SevenNet-l3i5+D3(BJ) (machine-learned potential) gives Bi₄Te₄SO (P2/m) (remark: doubtful: the cell and its end members may not have kept one structure) a mixing energy relative to Bi₂Te₂S and Bi₂Te₂O in the R3̄m structure of 6.505 meV/atom.